Computed values

## Nb8Ni (I4/mmm, tetragonal)
r2SCAN meta-GGA results
near-Fermi-level density of states (DOS, window half-width ≈ 0.2 eV): 0.942 states/eV per atom

## CuGa2S4 (P-3m1, trigonal), on the lattice of CrGa2S4
rVV10 results
near-Fermi-level density of states (DOS, window half-width ≈ 0.2 eV): 0.417 states/eV per atom

## HfNbF6 (Fm-3m)
DFT (PBEsol) results
remark: doubtful: a missing or small moment may come from starting with too little spin, or none
near-Fermi-level density of states (DOS, window half-width ≈ 0.2 eV): 1.211 states/eV per atom

## NiZn (Pm-3m, cubic), on the lattice of NiNb
DFT (PBEsol) results
near-Fermi-level density of states (DOS, window half-width ≈ 0.2 eV): 0.689 states/eV per atom
⟨vF⟩: 4.314 10⁵ m/s
maximum atom-resolved spin moment: 0.000 Bohr magnetons

## Zr3Rh2PdAl3 (P-62m, hexagonal)
WC results
near-Fermi-level density of states (DOS, window half-width ≈ 0.2 eV): 0.502 states/eV per atom

## VWCN (P3m1, trigonal)
revTPSS results
near-Fermi-level density of states (DOS, window half-width ≈ 0.2 eV): 0.553 states/eV per atom

## Au5Cu (P-62m, hexagonal)
DFT (PBEsol) results
near-Fermi-level density of states (DOS, window half-width ≈ 0.2 eV): 0.311 states/eV per atom

## W2Pt3 (I4/mmm), on the lattice of V2Pt3
SCAN results
near-Fermi-level density of states (DOS, window half-width ≈ 0.2 eV): 0.715 states/eV per atom

## Ga5Sn3 (P4/mmm, tetragonal)
DFT (PBEsol) results
near-Fermi-level density of states (DOS, window half-width ≈ 0.2 eV): 0.465 states/eV per atom

## L10 VRh, +3.38% shear strain between [110] and [001]
GW (G0W0@PBEsol) results
near-Fermi-level density of states (DOS, window half-width ≈ 0.2 eV): 1.034 states/eV per atom
⟨vF⟩: 4.354 10⁵ m/s

## rock salt silicon carbide
DFT (PBEsol) results
near-Fermi-level density of states (DOS, window half-width ≈ 0.2 eV): 0.150 states/eV per atom
⟨vF⟩: 4.826 10⁵ m/s
ΔE relative to R3m: 657.3 meV/atom

## CrSn2 (P6222, hexagonal)
LAK results
near-Fermi-level density of states (DOS, window half-width ≈ 0.2 eV): 0.584 states/eV per atom
spin polarisation near the Fermi level: -2.05 %
maximum atom-resolved spin moment: 3.825 Bohr magnetons